DFT results

wurtzite GaN (P63mc), vacancy of Ga next to interstitial F, charge +1, spin 3/2, about C3v symmetry, nucleus: Ga with 4 N at 1.92 to 1.94 Å, 1.92 Å from the atom with the most spin, mean of 6 alike by r2SCAN on HSE06 geometries (remark: a state with opposed spins is lower; the ground state is unsure; the isotropic part lacks core polarization; in a test radical the isotropic part was over 25% off the all-electron value) → ⁶⁹Ga isotropic hyperfine coupling -36.7 MHz, anisotropic part (A∥ − a_iso)/2 of the ⁶⁹Ga hyperfine interaction 0.50 MHz
β-gallium oxide (C2/m), substitutional copper impurity at the gallium site (Cu_Ga), charge +1, spin 3/2, on the Ga site with 6 O at a mean 2.00 Å, about Cs symmetry, nucleus: Ga with 4 O at 1.81 to 1.93 Å, 3.48 Å from the atom with the most spin, mean of 2 alike by HSE06 hybrid DFT (remark: the isotropic part lacks core polarization) → ⁶⁹Ga isotropic hyperfine coupling -19.5 MHz, anisotropic part (A∥ − a_iso)/2 of the ⁶⁹Ga hyperfine interaction 0.26 MHz